First-principles data

YAuTe2 [P3m1] | DFT-r2SCAN | formation energy from the elements -1.0 eV/atom
K2Zn5Te6 [P-4m2] | r2SCAN+rVV10 | volume 30 Å³/atom
TiFe4Co4 [I4/mmm] | DFT-r2SCAN | net spin moment 1.9 μB per atom
Ba15LaAcSn15O48 [R3m] | B3LYP | net spin moment 0.0 μB per atom
CsScS2 [R-3m] | r2SCAN+rVV10 | calculated band-gap energy 1.9 eV
orthorhombic Lu2W3O12 | DFT-HSE06 | calculated band-gap energy 6.3 eV
BiSc3Ti5O16 [C2/m] | DFT-r2SCAN | high-frequency dielectric constant 5.22 | minimum optical phonon frequency at q = 0 -81 cm-1 | ω_max(Γ) with LO–TO splitting 849 cm-1
WPtAg [P4/nmm], without spin polarization | DFT-r2SCAN | calculated band-gap energy 0.0 eV
Ni3AuN [P63/mmc], (10-12) surface, no spin | DFT-r2SCAN | surface energy 1.5 J/m2
RuIr3O8 [Immm] | DFT-r2SCAN | rigidity modulus 108 GPa | elastic modulus (E) 288 GPa
Cu3S2 [R-3m] | DFT-PBEsol | B0 32 GPa
GeSe2 [P42/nmc] | HSE06+D3 | volume 24 Å³/atom
K2Ba2Te3 [I213] | r2SCAN+rVV10 | B0 25 GPa
defect chalcopyrite HgGa2S4(103) slab | DFT-r2SCAN | surface energy 0.5 J/m2
Sr2CrWO6 [C2/m] | DFT-HSE06 | calculated band-gap energy 0.0 eV
RbBa2Sr2Ca2H5S4 [C2/m] | DFT-HSE06 | calculated Eg (direct) 3.50 eV